the transition state for diffusion of S into the Cu(100) surface, 1.7 S atoms/nm², between its most stable site on the surface and that 2.15 to 4.3 Å deep | rev-vdW-DF2 (remark: the saddle leads to a state with a displaced host atom) | Δr$_{max}$ (host atoms): 0.55 Å | deformation energy E$_{def}$ of the host lattice: 2.22 eV
Cl(ads) on the Mo (111) facet, 1.9 Cl atoms per nm², energetically preferred site | rev-vdW-DF2 | Δr$_{max}$ (host atoms): 0.10 Å | deformation energy E$_{def}$ of the host lattice: 0.10 eV
first-order saddle point for P diffusion into the Si-terminated tetragonal MoSi$_{2}$(112) surface, 1.2 P atoms per nm², between the lowest-energy site up to 2.15 Å below the surface and the lowest-energy site 2.15–4.3 Å below it | rev-vdW-DF2 (remark: the saddle leads to a state with a displaced host atom) | Δr$_{max}$ (host atoms): 1.40 Å | deformation energy E$_{def}$ of the host lattice: 5.50 eV
C54-TiSi$_{2}$(131), Si/Ti termination, with N in a subsurface interstitial site, axis order a < b < c, 1.4 N·nm⁻², most stable subsurface site within the first 2.15 Å | rev-vdW-DF2 | Δr$_{max}$ (host atoms): 0.93 Å | deformation energy E$_{def}$ of the host lattice: 1.22 eV
C adsorbed on Al-terminated NiAl(100), 1.5 C atoms per nm², energetically preferred site | rev-vdW-DF2 | Δr$_{max}$ (host atoms): 0.24 Å | deformation energy E$_{def}$ of the host lattice: 0.17 eV
interstitial S in the Rh(110) subsurface, areal sulfur concentration 1.6 nm⁻², lowest-energy configuration with the atom in the first 2.15 Å below the surface | rev-vdW-DF2 (remark: a host atom moved far off its site) | Δr$_{max}$ (host atoms): 1.41 Å | deformation energy E$_{def}$ of the host lattice: 2.47 eV